Calculated properties

At the r²SCAN level, U5ON3 (space group P2_1/m) shows an energy given off on taking up solid Fe of 0.00 eV per atom and a mass that the first step takes up as Fe of 0.0 %.
At the r²SCAN level, U2FeP2 (space group P63/mmc) shows an energy given off on taking up solid Fe of 0.00 eV per atom and a mass that the first step takes up as Fe of 0.0 %.
According to r²SCAN, U5C2OS2 (space group R3m) (remark: the crystal is unstable) has an energy given off on taking up solid Fe of 1.06 eV per atom.
At the r²SCAN level, U4CN3 (space group Pm-3m) shows an energy given off on taking up solid Fe of 0.00 eV per atom and a mass that the first step takes up as Fe of 0.0 %.